When B2Al2NAsP2 (C2) is calculated with r2SCAN, the mean electron mass is 0.29 electron masses.
When LaY3In4O12 (Pm) is calculated with r2SCAN, the mean electron mass is 0.40 electron masses.
When KCaSb (P63/mmc) is calculated with PBEsol, the mean electron mass is 0.41 electron masses.
We ran r2SCAN on KNaCdS2 (P2/c) and found that its mean electron mass is 0.35 electron masses.
When Sr2CdAsSb (Cmc21) is calculated with TASK, the mean electron mass is 0.20 electron masses.
We ran PBEsol on Cs2SrCaI6 (Fm-3m) and found that its mean electron mass is 0.31 electron masses.
We ran SCAN+rVV10 on La3YO4F4 (I4mm) and found that its mean electron mass is 1.99 electron masses.
We ran EV93 on SrAl2S4 (I422) and found that its mean electron mass is 0.53 electron masses.
When Hg4TeSe3 (Pm) is calculated with r2SCAN+D3(BJ), the mean electron mass is 0.11 electron masses.
When Ga3Al2AsP4 (Imm2) is calculated with PBEsol (remark: doubtful), the mean electron mass is 0.35 electron masses.
We ran BEEF-vdW on Ca4H6BrCl (C2/m) (remark: doubtful) and found that its mean electron mass is 0.81 electron masses.
When CaZrP2O8 (P-3m1) is calculated with SCAN, the mean electron mass is 0.76 electron masses.
We ran LMBJ on Pd2AgS3 (P-3m1) (remark: doubtful) and found that its mean electron mass is 0.31 electron masses.
When BaSrH3Br (C2/m) is calculated with PBEsol (remark: doubtful), the mean electron mass is 0.51 electron masses.
We ran LDA on ScAl3GeO8 (Cm) and found that its mean electron mass is 0.69 electron masses.
We ran r2SCAN on Ba4SiGeO4Se4 (Pm) and found that its mean electron mass is 0.50 electron masses.
When Al2S2Se (Imm2) is calculated with PBEsol, the mean electron mass is 0.38 electron masses.
When CdZn3Se3Te (P3m1) is calculated with r2SCAN, the mean electron mass is 0.10 electron masses.
We ran r2SCAN on Mg2Hf2GeO8 (C2) (remark: doubtful) and found that its mean electron mass is 0.83 electron masses.
When Cu2HgBr2I2 (P1) is calculated with r2SCAN, the mean electron mass is 0.24 electron masses.
We ran mBEEF on CsZnAs (P63/mmc) and found that its mean electron mass is 0.06 electron masses.
We ran PBEsol on RbLiI2O6 (Pm) and found that its mean electron mass is 0.59 electron masses.
When NaGaSe2O8 (C2/m) is calculated with HSE12s, the mean electron mass is 0.49 electron masses.
When Zn3Ga3SbAs2S3 (Cm) is calculated with PBEsol, the mean electron mass is 0.10 electron masses.